Simulation summary

Task: estimate the HSE06 ΔSCF on r2SCAN+rVV10 geometries result for a C atom (bonded to O, and to Hf of the surface) of intact adsorbed CO on clean m-HfO$_2$($\bar{1}$11) (coverage = 0.76/nm2) (remark: its lab check passed, but had no case like this; less sure, as electrons probably drifted into a level that the hole pulls down).
Answer: core-level C 1s binding energy (from the vacuum level of the adsorbate-free surface, calibrated to one measured line) 294.74 eV

Task: estimate the HSE06 ΔSCF on r2SCAN+rVV10 geometries result for a surface C atom (bonded to 3 H, and to S of the adsorbate; 1.2 Å below the adsorbate-free surface's top heavy atom) beside reacted atomic S (turned into CH3S (with CH3 from the slab, on Si)) on α-cristobalite SiO$_2$(101) with OSiMe3 and OH coverages of 2.4 and 2.4 nm⁻² (coverage = 0.61/nm2) (remark: its lab check passed, but had no case like this; one of several forms of this termination; other products may be lower).
Answer: core-level C 1s binding energy (from the vacuum level of the adsorbate-free surface, calibrated to one measured line) 289.92 eV